compound; system; method; remark; result
rearranged form of hydroxylated tetragonal SrTiO3(001), SrO-ended, with OH that bridge two Sr and lattice OH, after replacing 0.8 OH per nm² by Br; reaction OH(surface) + HBr(g) → Br(surface) + H2O(g), 1.21 nm² cell; r²SCAN+rVV10; not checked against measurements; avg. reaction energy, zero to current coverage -1.28 eV
sapphire (Al2O3); C–Zn complex (CAl–ZnAl), charge +1, C1 symmetry, atom: the defect's C, with 3 O as neighbours; r2SCAN; -; "on-site IFC along the stiffest principal axis (rest of the lattice fixed) 70.6 eV/Å²; on-site force constant along the intermediate principal axis (all other atoms fixed) 64.4 eV/Å²; smallest eigenvalue of the on-site force-constant matrix with all other atoms held fixed 23.1 eV/Å²"